DFT results

With transition-state theory on r2SCAN+rVV10, we obtain for HfI4 adsorbed on a full inhibitor layer of butanethiol (bound by BuSH → C4H9* + S* + ½ H2; 2.7 per nm²), less one molecule per cell, on bare (110) face of tungsten (surface cell area 1.48 nm², p = 10 Pa) (remark: not checked against measurements; with estimated vibrations) a log10 of the equilibrium fractional coverage by the intact molecule, ignoring reactions (250 °C) of 0.0.
Calculations on bis(ethylcyclopentadienyl)ruthenium adsorbed on a full inhibitor layer of butylphosphonic acid (bound by BuPO3H2 + H* → PC4H10O3* + H2; 5.1 per nm²) on H-capped silicon (100)-(2×1) surface, one H on each atom of the dimers (surface cell area 1.18 nm², p = 10 Pa) with transition-state theory on rev-vdW-DF2//r2SCAN+rVV10 (remark: not checked against measurements; with estimated vibrations) yield a log10 of the equilibrium fractional coverage by the intact molecule, ignoring reactions (250 °C) of -9.9.
With transition-state theory on optB88-vdW//r2SCAN+rVV10, we obtain for bis(diethylamino)silane adsorbed on a full inhibitor layer of (dimethylamino)trimethylsilane (bound by SiMe3(NMe2) → SiC5H14N* + ½ H2; 2.0 per nm²) on bare Mo(110) (1.54 nm² cell, gas at 10 Pa) (remark: not checked against measurements; with estimated vibrations) a log10 of the equilibrium fractional coverage by the intact molecule, ignoring reactions (250 °C) of -8.2.
Calculations on SiH2I2 adsorbed on bare Cu(111) (0.88 nm² cell, gas at 10 Pa) with transition-state theory on optB88-vdW//r2SCAN+rVV10 (remark: not checked against measurements; the adsorbed molecule has a nearly broken bond) yield a log10 of the equilibrium fractional coverage by the intact molecule, ignoring reactions (250 °C) of 0.0.